{"formula": "InGaZnO4 (amorphous, quench rate = 270 K/ps)", "case": "11 O atoms (those within 4 Å of the defect) at an O vacancy (charge 0; the missing O was bonded to 1 In, 1 Ga and 2 Zn; nearest metals Zn at 1.7 Å, Zn at 1.7 Å, Ga at 1.7 Å, In at 2.4 Å and In at 3.4 Å)", "xc": "r²SCAN", "remark": "not checked against measurements; a learned potential made the glass; includes a lasting rearrangement of the glass", "site-averaged initial-state O 1s CLBE shift relative to the same sites without the defect [eV]": -0.25}